crystal	system	theory	Bader charge of the H atom in charge state +1 [e]	Bader charge of the H atom in charge state 0 [e]	Bader charge of the H atom in charge state -1 [e]
2H-MoS$_{2}$	hydrogen interstitial (H$_{\mathrm{i}}$)	r2SCAN+rVV10	0.16	0.05	-0.13